DFT results

Rb2NaInI4 [P2/m]; r2SCAN; cell volume per atom: 44.4 A^3/atom
InMoO4F [C2/m]; PBEsol; static dielectric constant ε0: 6.2
manganese platinum oxide MnPtO4 [P-1, No. 2]; r2SCAN; harmonic average of the effective mass of holes over crystal directions: 1.253 m_e; highest spin magnetic moment among all atomic sites: 2.713 μB
Ta-Rh compound TaRh [P4/mmm, No. 123]; MS2; density of states within about 0.2 eV of the Fermi energy: 0.751 states/eV per atom; mean Fermi velocity ⟨vF⟩: 6.303 10⁵ m/s
Cs2PoCl6 [Fm-3m, No. 225]; PBEsol; ⟨ε∞⟩: 3.292; orientationally averaged refractive index in the long-wavelength limit: 1.815; birefringence n∥ − n⊥ relative to the optic axis: 0.000; vs experiment: refractive index 1.86 (cubic, at 589 nm)
K2MnH5 [P4/mmm]; PET-OMat-S (machine-learned potential) (remark: not the ground state); cell volume per atom: 15.9 A^3/atom
magnesium mercury zinc telluride MgHg3ZnTe5 [R3m, No. 160], uniaxial strain ∥ [11-20]: +1.2%; HISS; calculated Eg^dir: 0.817 eV; E(ε) − E(0): 0.725 meV atom⁻¹; applied uniaxial stress (σ > 0 for tension): 0.586 GPa
manganese iron silicide MnFe2Si3 [Cmmm, No. 65], using the MnFe2Ge3 cell parameters; r2SCAN; density of states within about 0.2 eV of the Fermi energy: 0.473 states/eV per atom; spin polarization around the Fermi energy: 19.04 %; highest spin magnetic moment among all atomic sites: 2.700 μB
Sc-Pt-Cu-Zn compound ScPtCuZn [F-43m, No. 216]; PBEsol (remark: without LO-TO splitting); top zone-centre optical mode: 256 cm^-1
titanium selenide TiSe3 [Cmcm, No. 63]; r²SCAN+D3(BJ); density of states within about 0.2 eV of the Fermi energy: 0.067 states/eV per atom
Sc2AlGaN4 [C2/m]; LDA (VWN); calculated Eg^dir: 1.528 eV
indium gallium aluminum phosphide InGaAlP3 [P6_3mc, No. 186]; r²SCAN+D4; ⟨ε∞⟩: 8.650; orientationally averaged refractive index in the long-wavelength limit: 2.941